Computed values

| Crystal | System | Method | Remark | Energy of the substitutional W above the most stable state of W there [eV] |
|---|---|---|---|---|
| W diffusion along the coincidence interface of Ru(0001) with Al-terminated α-Al2O3(0001) | matched at 3:1 surface cells, rotated by 30°, Al2O3 strained by -1.6% and -1.6% | RPBE | the same calculation in r2SCAN missed its lab check; an idealized interface; the cell's two interfaces act on each other across the thin layer | 0.00 |